Computed values

LDA gives rhombohedral TaNbCN [R3m] an electronic density of states near the Fermi level (within about 0.2 eV) of 0.294 states/eV per atom and an average Fermi velocity of 7.633 10⁵ m/s.
GGA-PBEsol predicts that cubic ordered AlAs0.25Sb0.75 [P-43m] has a mean atomic volume of 27.5 Å³/atom.